Computed values

Q: What does rev-vdW-DF2 give for CH2CCHCH on the silicon-terminated PtSi(011) surface, Miller index referred to axes b < a < c (remark: this method missed its lab check)?
A: The reaction energy of formation from gaseous CH4 and gaseous H2 is 3.85 eV.

Task: estimate the r²SCAN+rVV10 result for a surface Si atom (bonded to H and 3 Si, and to Al of the adsorbate; 0.6 Å below the adsorbate-free surface's top heavy atom) beside reacted AlHMe2 (split into CH4Al (on Si) and CH3 (on Si)) on adsorbate-free Si(100) with buckled Si-Si dimers in a p(2×2) arrangement (surface concentration Γ = 0.85 nm⁻²) (remark: other products may be lower).
Answer: bond length d(Si-H) 1.58 Å, Si-Si bond length (min) 2.32 Å, largest bonded Si–Si distance 2.41 Å and surface–adsorbate Si–Al bond length 2.69 Å

Task: estimate the ωB97M-V//ωB97X-D3(BJ) result for the gas-phase dissociative ionization e⁻ + Mo(allyl)(CO)2 → Mo(CO)2⁺ + allyl + 2 e⁻ (remark: not checked against measurements; far from the other functionals; a ground state's spin is unsure).
Answer: thermochemical reaction threshold ΔE(0 K) 9.61 eV

Q: What does LAK on r²SCAN geometries give for an O atom (bonded to 4 In at 2.15 to 2.19 Å) in amorphous oxide with a metal composition of In:Ga:Zn = 10:1:1 (quenched structure 2, no defects) (remark: such values missed their lab check; a learned potential made the glass)?
A: The ¹⁷O QCC (C_Q) is -1.56 MHz.

Q: What does harmonic transition-state theory on r²SCAN+rVV10//rev-vdW-DF2 give for the dissociation of adsorbed CH3CH(CH3)CH(CH3)CH3 into adsorbed CH3CH(CH3)C(CH3)CH3 and H on Ru(0001) (remark: the same calculation in rev-vdW-DF2 missed its lab check on barriers)?
A: The log10 k_fwd (s⁻¹) at 200 °C is 5.4, the log10 k_fwd (s⁻¹) at 300 °C is 6.6, the log10 k_fwd (s⁻¹) at 400 °C is 7.4, the log10 kb (s⁻¹ per site, unit coverages) at 300 °C is 6.1 and the log10 of the reactive sticking probability at 300 °C is -1.6.

Q: What does HSE06 ΔSCF give for a Si atom (bonded to 2 O at 1.62 Å and 2 N at 1.73 to 1.78 Å; 4.2 Å into the amorphous Si2N2O from the interface) in a stack of Si2N2O/Si(001) interface (remark: atoms' shifts narrowly missed their lab check; one small model of the interface; the frozen core made Si's shifts 12% too large in test molecules; includes this model's interface dipole)?
A: The ΔEB(Si 2p) referenced to the average line position inside the silicon is 3.25 eV.

Q: What does optB88-vdW//r²SCAN+rVV10 give for the reaction N-H* + Mo(C6H6)2 → N-Mo(C6H6)(C6H6·H)* on AlN(0001) with θ(NH2) = 0.75 and θ(NH3) = 0.25 per top-layer Al atom (surface cell area 1.00 nm²) (remark: r2SCAN+rVV10 missed its lab check on barriers; a lower path may exist; the polar slab has an unscreened field)?
A: The Ea from the adsorbed state is 3.35 eV.

Q: What does r2SCAN give for a substitutional arsenic impurity at the germanium site (AsGe) in rutile germanium(IV) oxide in P42/mnm (q = +1)?
A: The d_As–O (4 nearest O) is 1.84 Å, the longitudinal force constant ΦL(As–O) for the 4 O atoms nearest to As is 8.5 eV/Å², the arsenic–oxygen separation for the 5th to 6th closest neighbouring oxygen atoms is 1.86 Å and the k_stretch(As–O) for the 5th–6th nearest O is 5.3 eV/Å².

Task: estimate the transition-state theory on r²SCAN+rVV10 result for the reaction O-H* + TaCl5 → O-TaCl4* + HCl at a full inhibitor layer of (dimethylamino)trimethylsilane (bound by SiMe3(NMe2) + H* → SiC3H9* + C2H7N; 2.8 per nm²), less one molecule per cell, on amorphous SiO2 with 4.1 OH per 100 Å² of surface (at a gas pressure of 10 Pa, in a 1.45 nm² simulation cell) (remark: not checked against measurements; one patch of a glass that a learned potential made; the slab has a lower form; with estimated vibrations).
Answer: log10(r_net / s⁻¹) per site at 250 °C, competing reactions neglected -0.3, log10(r_net / s⁻¹) per site at 400 °C, competing reactions neglected -0.4 and log10(r_net / s⁻¹) per site at 550 °C, competing reactions neglected -0.4

Q: What does rev-vdW-DF2 give for the reaction Mo(PhEt)2* + O* → Mo(cyclo[C(CHCH3)CHCHCHCHCH])(PhEt)* + OH* on Mo(110) precovered with 4.6 O per nm² (1.75 nm² cell, PhEt: ethylbenzene) (remark: this method missed its lab check on clean surfaces' barriers; the clean surface's cell may differ in width)?
A: The change in transition-state energy from the clean surface, with both energies relative to the gas is 0.79 eV.

Q: What does r²SCAN+rVV10 give for the etch step (*Ge)(*GeH)2GeH + H2O(g) → (*Ge)(*GeH)2Ge(OH) + H2(g) (H2O replacing H) on H-Ge(110) surface with each top Ge atom singly terminated (cell area 1.36 nm²)?
A: The barrier ZPE correction (referenced to the adsorbed initial state) is -0.10 eV, the ZPE correction to the transition-state energy relative to the separated reactants is -0.07 eV, the ΔZPE_ads (before reaction) is 0.03 eV and the ΔE_ZPE (separated reactants → separated products) is -0.15 eV.

Task: estimate the PBEsol on r²SCAN+rVV10 geometries result for a free-standing (100) slab of tetragonal (P42/nmc) HfO2 with 8 cation layers (indexed with a = 3.6 Å, b = 3.6 Å, c = 5.2 Å, coverage of 3 H2O per 37 Å² on each surface) (remark: not checked against measurements; it may have no barrier to the lower form; some molecules are loosely bound and turn easily; sensitive to the arrangement of H; only metastable).
Answer: abs. face-to-face vacuum-level offset 0.01 eV

Task: estimate the PBEsol ΔSCF on HSE06 geometries result for a Zn atom (bonded to 3 O at 1.97 to 2.09 Å and 1 C at 2.04 Å; bonded to the added C; 3.8 Å into the amorphous InGaZn4O7 from the interface) at C on O's site with added H (charge 0; spin moment 1 μB; 1.4 Å into the amorphous InGaZn4O7 from the interface) in a stack of a-Al2O3 on a-InGaZn4O7 (remark: atoms' shifts narrowly missed their lab check; one small model of the interface; the mean of any spin-split line; includes a wider rearrangement of the stack; a lower structure may be missing).
Answer: Zn 2p BE shift vs. the same atom without the defect 0.08 eV

Q: What does r²SCAN ΔSCF on r²SCAN+rVV10 geometries give for an S atom (bonded to H and C, and to Ni of the surface) of intact adsorbed EtSH on clean (110) surface of NiAl (surface concentration Γ = 1.08 nm⁻²) (remark: its lab check passed, but had no case like this)?
A: The EB(S 2p3/2) (EF = 0, calibrated to one experimental line) is 163.69 eV.

Task: estimate the r2SCAN result for a substitutional rhodium impurity at the gallium site (RhGa) in indium gallium zinc oxide in P2/m (cation-ordered structure, total magnetic moment 0 μB for q = +2 and 1 μB for q = +1) (remark: a lower electronic state was found; one charge would lose its carrier to a band; such energies were too low in their lab check).
Answer: Eem for electron capture at q = +2 (vertical, if radiative) 0.89 eV and vertical optical ionization energy, hole to the valence band, initial charge state +2 0.90 eV

Q: What does r²SCAN with semicore states give for a Zn atom (bonded to 4 O at 1.89 to 2.06 Å) in amorphous In-Zn oxide (In:Zn = 1:3) (defect-free, quenched sample 1) (remark: such values missed their lab check; a learned potential made the glass)?
A: The ⁶⁷Zn quadrupolar coupling constant C_Q is 34.7 MHz.

Q: What does r²SCAN+rVV10 give for indium and tantalum co-doped tetragonal-phase ZrO2 (P42/nmc), at 3.12% and 3.12% of cation sites, respectively (no applied stress, one SQS realization with cell contents Zr30InTaO64)?
A: The effective coordination number of indium is 6.1, the mean In bond length is 2.180 Å, the effective coordination number of zirconium is 6.6, the mean Zr bond length is 2.153 Å, the effective coordination number of tantalum is 4.6 and the mean Ta bond length is 1.948 Å.

Task: estimate the rev-vdW-DF2 result for Ni(EtCp) adsorbed on Ni/Si-terminated NiSi(010) (axes b < a < c) (remark: this method missed its lab check).
Answer: formation energy with Ni(s), CH4(g) and H2(g) as reference states 5.01 eV

Q: What does ωB97X-D3(BJ) give for RhCl(CO)2 + SiH2Cl2 → Rh(SiH2Cl)Cl2(CO)2 (gas phase, oxidative addition)?
A: The reaction entropy change ΔS at 298 K and a pressure of 1 bar is -172.6 J/(mol K) and the ZPE correction to ΔH_rxn is 4.4 kJ/mol.

Task: estimate the r2SCAN result for a substitutional zinc impurity at the carbon site (ZnC) in 3C-carborundum (net charge +4, off-centre Zn in the optimised geometry, akin to an interstitial with an adjacent vacancy).
Answer: off-centre shift of zinc relative to the lattice site 1.29 Å

Q: What does transition-state theory on rev-vdW-DF2//r²SCAN+rVV10 give for the reaction Ru(EtCp)(dmpd) → Ru(dmpd)* + EtCp* (Ru(EtCp)(dmpd) = (2,4-dimethylpentadienyl)(ethylcyclopentadienyl)ruthenium) at a full inhibitor layer of pyridine (bound by pyridine → C5H4N* + ½ H2; 4.5 per nm²), less one molecule per cell, on bare TiN(100) slab (at a gas pressure of 10 Pa, in a 1.78 nm² simulation cell) (remark: not checked against measurements; from a constrained structure, not a true saddle; its electronic state is in doubt; with estimated vibrations)?
A: The Arrhenius activation energy of the reaction from the adsorbed state at 250 °C is 6.36 eV and the log10 of the forward rate constant from the adsorbed state (s⁻¹) at 250 °C is -47.4.

Q: What does RPBE + Boltzmann transport give for epsilon1-Cu3Ge in Pmmn (with the a axis shorter than b) (remark: the same calculation in r2SCAN missed its lab check)?
A: The a-axis phonon-limited resistivity at 673 K is 18.0 μΩ cm, the electron-phonon resistivity at 673 K along [010] is 22.1 μΩ cm, the electron-phonon resistivity at 673 K along [001] is 27.5 μΩ cm and the directionally averaged electron-phonon resistivity at 673 K is 21.9 μΩ cm.

Q: What does optB88-vdW//rev-vdW-DF2 give for the reaction WO2F2* → WOF2* + O* on Si-terminated tetragonal WSi2(112) (remark: the same calculation in rev-vdW-DF2 missed its lab check)?
A: The forward activation barrier from the adsorbed reactant is 1.17 eV and the ETS relative to the gas-phase reactant is -1.88 eV.

Task: estimate the HSE06 result for monoclinic (P21/c) Hf0.5Zr0.5O2 with Y on 3.12% of the cation sites and Ta on 3.12% of the cation sites (stress-free, one quasi-random Hf15Zr15YTaO64 cell) (remark: not checked against measurements).
Answer: average ion-clamped dielectric constant ε∞ 4.39

Q: What does r²SCAN+rVV10 give for layered hexagonal (held flat) AlN with Ca on 8.33% of the cation sites and Si on 8.33% of the cation sites (clamped to the wurtzite phase's (0001) plane at -3% biaxial strain, one quasi-random Al40Ca4Si4N48 cell)?
A: The Bader charge of Al (average) is 2.49 e, the Bader charge of Ca (average) is 1.43 e, the Bader charge of Si (average) is 3.12 e and the Bader charge of N (average) is -2.45 e.

Task: estimate the r²SCAN+rVV10 result for Ge substitutional at the Ga site of freestanding single-layer GaTe (remark: not checked against measurements).
Answer: formation energy when neutral (from diamond-structure Ge and solid Ga) 1.59 eV

Q: What does CCSD(T)//ωB97X-D3(BJ) give for the polar dissociation of an isolated WO(OH)2 molecule to W(OH)2⁺ and O⁻ by electron impact (remark: not checked against measurements)?
A: The thermochemical reaction threshold ΔE(0 K) is 13.22 eV.

Task: estimate the r2SCAN result for Nb- and N-doped o-Hf0.5Zr0.5O2 (Pca2₁), Nb on 6.25% of cation sites and N on 3.12% of anion sites (no applied stress, one SQS realization with cell contents Hf15Zr15Nb2O62N2).
Answer: tr(ε^S)/3 (static, relative) 25.1, static dielectric constant along the long a axis at fixed strain 20.9, clamped static relative permittivity along b 27.2 and static dielectric constant along the polar c axis at fixed strain 27.1

Q: What does r2SCAN give for an O atom (bonded to 3 In at 2.08 to 2.09 Å) in amorphous oxide with a metal composition of In:Ga:Zn = 4:2:3 (quenched structure 3, no defects) (remark: such values missed their lab check; a learned potential made the glass)?
A: The ¹⁷O QCC (C_Q) is 4.18 MHz and the electric field gradient asymmetry parameter is 0.37.

Task: estimate the transition-state theory with Eckart tunneling on ωB97M-V//ωB97X-D3(BJ) result for the vapor-phase ligand metathesis of SiHCl3 with SiH3N(CH3)2 giving SiCl3N(CH3)2 and SiH4 (remark: not checked against measurements; part of the path wasn't followed, so the barrier may be higher).
Answer: log10 k at 100 °C (high-pressure limit, k in cm³ molecule⁻¹ s⁻¹) -27.6, log10 k at 200 °C (high-pressure limit, k in cm³ molecule⁻¹ s⁻¹) -25.1, log10 k at 300 °C (high-pressure limit, k in cm³ molecule⁻¹ s⁻¹) -23.5 and log10 k at 400 °C (high-pressure limit, k in cm³ molecule⁻¹ s⁻¹) -22.3

Q: What does PBEsol on HSE06 geometries give for a substitutional iron impurity at the silicon site (FeSi) in sinoite (disilicon dinitride oxide) (charge -1, spin 5/2, about C1 symmetry, nucleus: Si with 1 O at 1.63 Å and 3 N at 1.67 to 1.74 Å, 2.98 Å from the atom with the most spin, mean of 2 alike)?
A: The spin density integrated over the atom's Voronoi cell is 0.020 electrons.

Q: What does B3LYP-D4/C-PCM give for the first transition state in the aqueous cleavage of the Si-O bond of Si(OSiH3)2(OH)-OSiH3 (a cluster model of SiO2) by HF with HCl (3 further explicit waters, etchant at 1 mol/L, its parts already together, associative path; at this point: Si-F forms and 3 H transfers)?
A: The Si–O_LG distance (LG: leaving group) is 1.629 Å, the magnitude of the unstable-mode frequency is 199 cm^-1, the incipient Si–F bond length is 2.161 Å and the ∠(incoming group···central atom–leaving group) is 83 degrees.